Computed values

formula & symmetry & case & functional & remark & result \\
\hline
monoclinic Pt1 Si4 Ti2 W1 & Pm & at 4 GPa & PBEsol & - & cell parameter a 4.724 angstrom; length of lattice vector b 3.620 angstrom; c 6.768 angstrom; crystal density 8.522 g/cm3; nearest-neighbor distance averaged over all atoms 2.457 angstrom; mean distance between the tungsten site and the 11 closest atoms 2.731 angstrom \\
Co2NBr & P3m1 & - & PBE & doubtful & cell parameter a 3.259 angstrom; c 6.380 angstrom; crystal density 5.994 g/cm3; nearest-neighbor distance averaged over all atoms 2.001 angstrom \\
hexagonal Mo1 Ru1 & P$\bar{6}$m2 & at 5 GPa & r2SCAN & - & cell parameter a 2.737 angstrom; c 4.403 angstrom; crystal density 11.45 g/cm3; nearest-neighbor distance averaged over all atoms 2.710 angstrom; smallest first-neighbour distance of ruthenium 2.710 angstrom; distance from Ru to its farthest first-shell neighbor 2.737 angstrom \\
HfZr2GeSe8 & R3m & at 4 GPa & PBEsol & - & cell parameter a 4.888 angstrom; c 35.43 angstrom; crystal density 7.241 g/cm3; nearest-neighbor distance averaged over all atoms 2.655 angstrom; mean distance between the germanium site and the 8 closest atoms 2.814 angstrom \\